Calculated properties

(101) surface of α-cristobalite SiO2 with 4.9 Q³ silanols/nm², band of the antisymmetric Hf-Cl stretch of Cl bonded to Hf (one mode per cell) at the reacting site before the step O-HfCl3* + iPrOH → O-HfCl2(OiPr)* + HCl (earlier: HfCl4 binds at O-H and loses Cl as HCl), 1.6 nm² cell | rev-vdW-DF2 (remark: such values missed their lab check in r2SCAN+rVV10; less sure, as it couples to atoms that were held) | harmonic vibrational wavenumber ν̃: 348 cm-1